formula	symmetry	case	functional	remark	workfunction [eV]	measured
Pt-Al compound PtAl	-	(110)-cut slab, ≈13-Å-thick layer	PBE+rVV10L	-	4.83	-
bismuth	-	(11-20)-cut slab, ~9 Å thick, outermost Bi replaced by In	DFT-PBEsol	-	4.04	-
niobium arsenide (100)	I4_1md	3.5 Å thin film	DFT-PBE	-	4.83	-
NiPtGeSi	Pmn21	(100) surface, 3.6 Å film	DFT-r2SCAN	-	5.00	-
BaNi2P2	I4/mmm	(100) surface, 4.0 Å film	DFT (LDA)	-	4.74	-
cobalt (001)	Fm-3m	15.6 Å thin film	vdW-DF-cx	-	4.47	Co (fcc, Fm-3m): work function = 5 eV
Cu-Zn compound CuZn	R-3m	(10-10)-oriented surface, 6.0 Å thin film	DFT-PBEsol	-	4.53	-
TaNbC2	P-6m2	(11-20) surface, 4.5 Å film	DFT-r2SCAN	-	3.94	-
Hf3Sb2S3	P-62m	(10-10) surface, 12.5 Å film	DFT-r2SCAN	-	4.50	-
Hf-Pd compound Hf2Pd	-	(100)-cut slab, ≈8-Å-thick layer	DFT-PBE	-	3.18	-
B33 ZrNi	Cmcm	(001) surface, 8.1 Å film	revPBE	-	3.15	-
HfZrIn2	P21/m	(010) surface, 10.2 Å film	DFT (LDA)	-	4.11	-
In-Al compound In6Al	C2/m	(100)-oriented surface, 11.7 Å thin film	DFT-r2SCAN	-	3.99	-
ordered NbAs0.5P0.5 (010)	Imm2	5.1 Å thin film	WC+SOC	-	4.45	-
palladium indium antimonide (Pd2InSb)	-	(100)-cut slab, thickness: approx. 8 Å, indexing: ordered cell, substitution: Al for outermost In	DFT-r2SCAN	-	4.65	-
LiFeP	P4/nmm	(100) surface, 9.1 Å film	DFT (LDA)	doubtful	4.48	-